Calculated properties

transition-state theory on rev-vdW-DF2//r²SCAN+rVV10 gives the reaction MoO2Cl2 → MoOCl2* + O* at a full inhibitor layer of methanethiol (bound by MeSH → CH3S* + ½ H2; 7.8 per nm²) on clean (110) facet of Mo (1.54 nm² surface unit cell, gas-phase pressure of 10 Pa) (remark: not checked against measurements; from a constrained structure, not a true saddle; the adsorbed precursor is ionized, so this holds only at about one per cell; the top may be a constrained point on the way into the layer; with estimated vibrations) an Arrhenius activation energy of the reaction from the adsorbed state at 400 °C of 0.92 eV, a log10[k(400 °C)/s⁻¹] for the adsorbed precursor state reacting of 5.3 and a log10 of forward reaction events per site per second at 400 °C, disregarding the reverse reaction of -0.7.